DFT results

DFT (PBEsol) predicts that VWC (vanadium tungsten carbide) (P31m, trigonal) (in the TiWC lattice) has a resistivity from phonons at 300 K (in the basal plane) of 46.32 μΩ cm, a resistivity from phonons at 300 K (along c) of 33.82 μΩ cm, an electron-phonon coupling constant λ of 0.477 and an electrons' mean free path at 300 K of 3.260 nm.